Simulation summary

| Crystal | Space group | Method | Result |
|---|---|---|---|
| NaPaO3 | Pm-3m | HSE06 with spin-orbit coupling | linear spin-splitting coefficient at the conduction band minimum (HSE06) 0.00 eV Å; HSE06 Rashba fraction of the CBM spin texture 0.00 %; HSE06 VBM valley splitting 0.000 meV; E_g^dir − E_g (HSE06+SOC) 0.00 eV |
| CuHg2BSe4 | I-4 | HSE06 with spin-orbit coupling | linear spin-splitting coefficient at the conduction band minimum (HSE06) 0.07 eV Å; HSE06 Rashba fraction of the CBM spin texture 0.00 %; HSE06 single-axis weight of the spin polarisation at the bottom of the conduction band 50 %; overall proportion of CBM spin polarization along one axis from HSE06 50 %; HSE06 VBM valley splitting 0.000 meV; E_g^dir − E_g (HSE06+SOC) 0.00 eV |